r2SCAN predicts that HfZr2PtAu2Al3 (Amm2) (-1.5% biaxial strain in the (001) plane) has an electronic DOS in a window of about ±0.2 eV centered on the Fermi energy of 0.333 states/eV per atom, a strain energy of 6.925 meV per atom and a direction-averaged in-plane stress σ_ip (positive for tension) of -4.143 GPa.
PBEsol predicts that BaCo6As2 (P4/mmm) (+1.6% biaxial strain in the (001) plane) has a magnetization M of 0.79 μB/atom.